First-principles data

Task: estimate the DFT-r2SCAN result for GdScSi in I4/mmm.
Answer: electrons per atom (filled shells, Gd 5d) 2.2, band centre from the Fermi level (filled shells, Gd 5d) -1.74 eV, electrons per atom (filled shells, Gd 4f) 7.0, band centre from the Fermi level (filled shells, Gd 4f) -5.32 eV, electrons per atom (filled shells, Sc 3d) 1.8 and band centre from the Fermi level (filled shells, Sc 3d) -1.58 eV

Task: estimate the DFT-r2SCAN result for Y2Pd3CuGe4 in P-4m2.
Answer: bulk modulus 121 GPa

Task: estimate the DFT-r2SCAN result for MoRhIr6 in P-6m2.
Answer: volume 14.3 Å³ per atom

Q: What does r2SCAN+rVV10 shifted to the HSE06 gap give for ZrHTeCl in R3m?
A: The refractive index at 589 nm (across c) is 3.66 and the refractive index at 589 nm (along c) is 2.87.